Experiment gives VO(PO4) (phase not stated) a formation enthalpy of -1658.5 kJ/mol (298 K). When orthorhombic VO(PO₄) (vanadyl phosphate) [Cmcm, orthorhombic] is calculated with DFT (r2SCAN), the heat of formation is -2.36 eV per atom. When Ag2MgO2 [I-42d] is calculated with DFT (r2SCAN), the heat of formation is -1.14 eV per atom. We ran DFT (r2SCAN) on V2ZnSn2 [P3m1] (remark: the magnetic order is undecided) and found that its maximum atomic magnetic moment μ_max is 1.77 μB, its saturation magnetic polarisation Js is 0.09 T, its magnitude of the spin polarization at the Fermi level is 13 % and its energy of the lowest non-ferromagnetic order relative to the ferromagnetic state is -88 meV per magnetic atom. When orthorhombic Ge₂Mn [Pmmm, orthorhombic] is calculated with DFT (r2SCAN), the V/N is 16.5 A^3/atom. When Ba2Co2O5 [P21] is calculated with r2SCANh, the calculated electronic band gap is 2.31 eV. When orthorhombic AlBa₂N₃Ni [Pca2₁, orthorhombic] is calculated with DFT (r2SCAN), the net spin moment is 0.00 μB per atom. We ran DFT (r2SCAN) on monoclinic In₂IrO₅ [C2/c, monoclinic] and found that its maximum atomic magnetic moment μ_max is 0.45 μB, its saturation magnetic polarisation Js is 0.00 T and its energy of the lowest non-ferromagnetic order relative to the ferromagnetic state is -18 meV per magnetic atom. We ran r2SCAN+rVV10 on Sn5Te4 [C2] and found that its net spin moment is 0.00 μB per atom. When orthorhombic KVO₃ (potassium metavanadate) [Pbcm, orthorhombic] is calculated with G0W0 from r2SCAN, before the exciton, the one-shot GW bandgap before subtracting the exciton binding energy is 5.49 eV. When orthorhombic Au₂O₄Sr₃ [Pnma, orthorhombic] is calculated with DFT (r2SCAN), the V/N is 18.7 A^3/atom. When tetragonal BC₂Ta₃ [I4₁/amd, tetragonal] is calculated with DFT (r2SCAN), the G is 205.7 GPa and the Young's modulus is 508 GPa. We ran r2SCAN+U+rVV10 on orthorhombic As₄F₂₅Fe₂H₃O₂ [Pmc2₁, orthorhombic] and found that its maximum atomic magnetic moment μ_max is 3.77 μB, its saturation magnetic polarisation Js is 0.00 T and its energy of the lowest non-ferromagnetic order relative to the ferromagnetic state is -175 meV per magnetic atom.